At the DFT-r2SCAN level, NiZnAs (Pnma, No. 62) shows a shear modulus of 34 GPa and a Young's modulus of 93 GPa.
At the DFT-r2SCAN level, V15RhB16 (Pmm2, No. 25) shows a shear modulus of 232 GPa and a Young's modulus of 548 GPa.
At the DFT-r2SCAN level, AlRhF6 (Imma, No. 74) shows a shear modulus of 43 GPa and a Young's modulus of 105 GPa.
At the DFT-r2SCAN level, Sr3La5Al8O24 (Pm-3m, No. 221) shows a shear modulus of 103 GPa and a Young's modulus of 262 GPa.
According to DFT-r2SCAN, LaRuRhH2 (C2/c) has a shear modulus of 27 GPa and a Young's modulus of 75 GPa.
At the DFT-r2SCAN level, Y2VO4(AsO4) (I-4m2, No. 119) shows a shear modulus of 56 GPa and a Young's modulus of 148 GPa.
At the r2SCAN+rVV10 level, Ga5AlO9 (P-3) shows a shear modulus of 113 GPa and a Young's modulus of 294 GPa.
According to r2SCAN+rVV10, rock-salt PbTe (Fm-3m) has a shear modulus of 28 GPa and a Young's modulus of 69 GPa. Experimentally, it has a shear modulus of 22.6 GPa and a Young's modulus of 56.9 GPa.
According to DFT-PBEsol, LuTiSi (P4/nmm, No. 129) has a shear modulus of 55 GPa and a Young's modulus of 140 GPa.
At the DFT-r2SCAN level, KSc4As3Te2 (R-3m, No. 166) shows a shear modulus of 38 GPa and a Young's modulus of 93 GPa.
According to DFT-r2SCAN, CoTe3 (Im-3, No. 204) has a shear modulus of 29 GPa and a Young's modulus of 74 GPa.
At the DFT-r2SCAN level, Hf2Cd2N (P-3m1) shows a shear modulus of 72 GPa and a Young's modulus of 181 GPa.
At the DFT-r2SCAN level, La4Y2Cu3P3O6 (Cmcm) shows a shear modulus of 61 GPa and a Young's modulus of 155 GPa.
According to DFT-r2SCAN, VO (C2/m, No. 12) has a shear modulus of 94 GPa and a Young's modulus of 235 GPa.
At the DFT-r2SCAN level, Si4Te5Se3 (I-4, No. 82) shows a shear modulus of 2 GPa and a Young's modulus of 5 GPa.
According to r2SCAN+rVV10, ThSc3Zr6Pt7Au3Pb7Sn3 (R3m, No. 160) has a shear modulus of 55 GPa and a Young's modulus of 144 GPa.
According to DFT-r2SCAN, Cs8Hf2Zr2Ti11GeO35Te (P1, No. 1) has a shear modulus of 28 GPa and a Young's modulus of 70 GPa.
According to DFT-r2SCAN, Li2Ga2TiGeO8 (P2221) has a shear modulus of 80 GPa and a Young's modulus of 202 GPa.
According to DFT-r2SCAN, ScSbO3 (P-31c, No. 163) has a shear modulus of 20 GPa and a Young's modulus of 49 GPa.
At the DFT-r2SCAN level, Sc17Mo3TcO35F (P1) shows a shear modulus of 79 GPa and a Young's modulus of 206 GPa.
According to DFT-r2SCAN, LiNb6Sb4Te10 (I-43m, No. 217) has a shear modulus of 63 GPa and a Young's modulus of 155 GPa.
According to r2SCAN+rVV10, CsH (Pm-3m, No. 221) has a shear modulus of 12 GPa and a Young's modulus of 29 GPa.
According to DFT-r2SCAN, SiO2 (C2/m, No. 12) has a shear modulus of 19 GPa and a Young's modulus of 50 GPa. Experimentally, SiO2 (amorphous, fused quartz) has a shear modulus of 31 GPa (293 K). Experimentally, SiO2 (amorphous, vitreous silica) has a Young's modulus of 75 GPa.
According to r2SCAN+U, Li3FeAl2O6 (C2/m, No. 12) has a shear modulus of 99 GPa and a Young's modulus of 242 GPa.